DFT results

We ran PBE0-D3(BJ) on gaseous NbFCl4 and found that its Nb-F distance (centre to ligand) is 1.864 Å, its shortest Nb-Cl distance (centre to ligand) is 2.262 Å, its longest Nb-Cl distance (centre to ligand) is 2.312 Å, its intrinsic atomic orbital charge on the central Nb is 1.46 e and its Bader charge on the central Nb is 2.57 e. When the reactant complex of the gas-phase abstraction NbF5 + SiH3 → NbF4 + SiH3F (doublet) is calculated with ωB97X-D3(BJ), the Nb-F distance (bond that the reaction breaks) is 1.87 Å, the Nb-F Mayer bond order (bond that the reaction breaks) is 0.93, the Si-F distance (bond that the reaction forms) is 3.12 Å and the Si-F Mayer bond order (bond that the reaction forms) is 0.00. When gaseous NbF4⁺ (singlet, cation of: niobium tetrafluoride) is calculated with ωB97X-D3(BJ), the Nb-F distance (center to ligand) is 1.786 Å, the smallest F-Nb-F angle is 109 degrees and the largest F-Nb-F angle is 110 degrees. We ran ωB97X-D3(BJ) on the exit-channel complex of the gas-phase NbF5 + AlCl3 → NbClF4 + AlCl2F ligand exchange (singlet) and found that its Nb-F distance (bond that the reaction breaks) is 2.14 Å, its Nb-F Mayer bond order (bond that the reaction breaks) is 0.33, its Al-Cl distance (bond that the reaction breaks) is 4.80 Å, its Al-Cl Mayer bond order (bond that the reaction breaks) is 0.00, its Nb-Cl distance (bond that the reaction forms) is 2.24 Å and its Nb-Cl Mayer bond order (bond that the reaction forms) is 1.21. When the exchange reaction NbF5(g) + BH3(g) → NbHF4(g) + BH2F(g) is calculated with ωB97X-D3(BJ), the Nb-F distance (reacting bond in the first reactant) is 1.87 Å, the Nb-F Mayer bond order (reacting bond in the first reactant) is 0.93, the Hirshfeld charge on the Nb in the first reactant is 1.16 e, the B-H distance (reacting bond in the second reactant) is 1.20 Å, the B-H Mayer bond order (reacting bond in the second reactant) is 0.98 and the Hirshfeld charge on the B in the second reactant is 0.18 e.